First-principles data

Q: What does transition-state theory on r²SCAN+rVV10 (no better than guessing on published processes) give for the initial uptake of (diisopropylamino)silane after the inhibitor aniline (100 Pa; a full layer wherever it stays) on bare Cu(111) versus methylated amorphous SiO₂ (a model of SiOCH), with 2.8 Si-CH₃ and 1.4 OH per nm² (p_precursor = 10 Pa) (remark: this method missed its lab check on sticking probabilities; first steps on ideal surfaces, not a film's selectivity; one patch of a glass that a learned potential made; the slab may have a lower form; this approach missed its lab check on selectivity; uptake on Cu(111) is rough; uptake on SiOCH is rough)?
A: The log10(R_Cu(111)/R_SiOCH) for uptake at 150 °C is -39.3, the log10(R_Cu(111)/R_SiOCH) for uptake at 250 °C is -31.5 and the log10(R_Cu(111)/R_SiOCH) for uptake at 350 °C is 4.6.